r²SCAN predicts that NbW2Mo3 (C2/m) (-1.6% biaxial strain in the (010) plane) has an atomic volume of 16 Å3/atom.
PBE predicts that CuAu-ordered AlGaAs2 (P-4m2) (+3% biaxial strain in the (110) plane, other dimensions held) has an E(ε) − E(0) of 17.81 meV atom⁻¹ and an average in-plane normal stress (+ tensile, − compressive) of 3.854 GPa.
RPBE predicts that a sheet of HfPtS4 (+1.5% biaxial strain in its plane) has an EA of 5.2 eV.
r²SCAN predicts that TlSe-type TlS (under 4 GPa pressure) has a relative volume change of -10.03 %.